{"formula": "gaseous ZnMe(NHtBu)", "case": "name: (tert-butylamido)(methyl)zinc", "xc": "binary-encounter-Bethe (BEB) theory on Hartree-Fock orbitals with an ωB97M-V threshold", "remark": "not checked against measurements", "total cross section for ionization by electron impact at 50 eV [Å²]": 17.5, "total cross section for ionization by electron impact at 70 eV [Å²]": 18.7, "total cross section for ionization by electron impact at 100 eV [Å²]": 18.4, "total cross section for ionization by electron impact at 200 eV [Å²]": 15.0, "total cross section for ionization by electron impact at 500 eV [Å²]": 9.12, "total cross section for ionization by electron impact at 1000 eV [Å²]": 5.65}